Simulation summary

r2SCAN+DMFT at 600 K with a fixed double counting run on V3Mn3Si2 (R32) (remark: with mostly assumed scattering) finished: paramagnet's electronic thermal conductivity at 600 K by DMFT = 28.2 W/(m K)
r2SCAN+DMFT at 600 K with a fixed double counting run on Ti3TaCo8 (No. 160) (remark: with mostly assumed scattering) finished: paramagnet's electronic thermal conductivity at 600 K by DMFT = 25.1 W/(m K)
r2SCAN+DMFT at 600 K with a fixed double counting run on CoRu4Si (No. 123) (remark: with mostly assumed scattering) finished: paramagnet's electronic thermal conductivity at 600 K by DMFT = 52.3 W/(m K)
r2SCAN+DMFT at 600 K with a fixed double counting run on DyCo12B6 (R-3m) (remark: with mostly assumed scattering) finished: paramagnet's electronic thermal conductivity at 600 K by DMFT = 20.9 W/(m K)
r2SCAN+DMFT at 600 K with a fixed double counting run on Co2GaGe (Fm-3m), double counting: fixed, bands: r2scan, kelvin: 600 (remark: with mostly assumed scattering) finished: paramagnet's electronic thermal conductivity at 600 K by DMFT = 34.8 W/(m K)
r2SCAN+DMFT at 600 K with a fixed double counting run on HfCoSn (No. 189) (remark: with mostly assumed scattering) finished: paramagnet's electronic thermal conductivity at 600 K by DMFT = 10.4 W/(m K)
r2SCAN+DMFT at 600 K run on Sc2Ti2N3 (No. 166), double counting: following, bands: r2scan, kelvin: 600 (remark: with mostly assumed scattering) finished: paramagnet's electronic thermal conductivity at 600 K by DMFT = 19.2 W/(m K)
r2SCAN+DMFT at 600 K with a fixed double counting run on HfCoSi (Pnma) (remark: with mostly assumed scattering) finished: paramagnet's electronic thermal conductivity at 600 K by DMFT = 12.3 W/(m K)